DFT results

r2SCAN run on InGa2Al3As6 [P3m1], +0.8% uniaxial strain along [11-20] finished: direction-averaged hole mass mh (harmonic mean) = 0.265 m_e, E_strain = 0.492 meV/atom, uniaxial stress (+ tensile, − compressive) = 0.866 GPa
PBEsol run on Pd2AuAgSn4 [P-3m1] (remark: without LO-TO splitting) finished: maximum zone-center phonon frequency (no LO-TO splitting) = 189 cm-1